First-principles data

SiTeY2 (space group #166) / r2SCAN / bulk modulus: 64 GPa
HfN4Sc4 (space group #87) / r2SCAN / bulk modulus: 179 GPa
Li4AlCr3O8 (space group P2/m) / r2SCAN+U / bulk modulus: 143 GPa
Chevrel-phase Mo3Se4 / r2SCAN / bulk modulus: 31 GPa
SrMo5O8 (space group P21/c) / r2SCAN / bulk modulus: 185 GPa
Sr10Sb4O3 (space group I4/mmm) / r2SCAN+rVV10 / bulk modulus: 47 GPa
GeMg6Sn2 (space group #164) / r2SCAN / bulk modulus: 49 GPa
Al9Co3Nd2 (space group #63) / PBEsol / bulk modulus: 114 GPa
LaSc2S4 (space group Cmcm) / r2SCAN / bulk modulus: 84 GPa
F5Sr2 (space group #160) / r2SCAN / bulk modulus: 64 GPa
Ba3O13V4 (space group #15) / r2SCAN+U / bulk modulus: 45 GPa
Li2Sr2Zn (space group #71) / r2SCAN+rVV10 / bulk modulus: 17 GPa
gamma-MoC (space group P-6m2) / r2SCAN / bulk modulus: 364 GPa
Mn5Ti4V3 (space group #38) / r2SCAN / bulk modulus: 110 GPa
TlNb6Se8 (space group P-3) / r2SCAN / bulk modulus: 85 GPa
CO3Ti3 (space group #11) / r2SCAN / bulk modulus: 167 GPa
Pt7Sb (space group #225) / r2SCAN / bulk modulus: 239 GPa
FePd4 (space group #87) / r2SCAN / bulk modulus: 184 GPa
CaPtIn (space group Pnma) / r2SCAN / bulk modulus: 82 GPa
Mo2W (space group #69) / r2SCAN / bulk modulus: 288 GPa
NaPtGaO4 (space group Imma) / r2SCAN / bulk modulus: 143 GPa
Cu2MgY2 (space group #127) / r2SCAN / bulk modulus: 65 GPa
Co3Ni (space group #221) / r2SCAN / bulk modulus: 214 GPa
SrTi4O9 (space group Pmmn) / r2SCAN / bulk modulus: 98 GPa